Simulation summary

NbRu2Li intermetallic in Fm-3m
functional: DFT-PBEsol
atomic volume: 13.8 Å^3/atom

Zr4IrPt in P4/mcc
functional: PET-MAD-S 1.6 (machine-learned potential)
atomic volume: 20.3 Å^3/atom

potassium manganese iodide K2MnI5 in I4mm
functional: DFT-PBEsol
atomic volume: 40.7 Å^3/atom

magnesium iron carbide MgFe3C in Pm-3m
functional: DFT-PBEsol
atomic volume: 10.8 Å^3/atom

barium copper phosphide BaCu4P2 in P2/m
functional: DFT (r2SCAN)
atomic volume: 17.3 Å^3/atom

TiNi5 intermetallic in F-43m
functional: optB88-vdW
atomic volume: 11.7 Å^3/atom

ordered Ga0.6Al0.4As0.4Sb0.6 in I-4m2
functional: DFT-PBEsol
atomic volume: 26.3 Å^3/atom

HfTi3MoIr3 in C2/c
functional: DFT (r2SCAN)
atomic volume: 15.6 Å^3/atom

magnesium manganese zinc selenide MgMnZn4Se6 in P-6
functional: SevenNet-0 (machine-learned potential)
atomic volume: 23.2 Å^3/atom

CdAlAsS in R3m
functional: DFT (r2SCAN)
atomic volume: 23.8 Å^3/atom

La3CBi in Pm-3m
functional: hybrid DFT (HSE06)
atomic volume: 28.4 Å^3/atom

Y2Cu3Al2 intermetallic in C2/m
functional: DFT (LDA)
atomic volume: 17.1 Å^3/atom

Co4Fe3Ni intermetallic in P-6m2
functional: DFT-PBEsol
atomic volume: 10.6 Å^3/atom

tin platinum oxide SnPtO4 in I4_1md
functional: r2SCAN+rVV10
atomic volume: 11.4 Å^3/atom

Mo6C2AsP in Amm2
functional: HISS
atomic volume: 12.8 Å^3/atom

CoCu2In3 intermetallic in C2/m
functional: PET-OMat-S (machine-learned potential)
atomic volume: 16.4 Å^3/atom